Calculated properties

r2SCAN run on AsAu2PS8 in No. 5 (remark: without LO-TO splitting) finished: ω_max(Γ) = 543 cm-1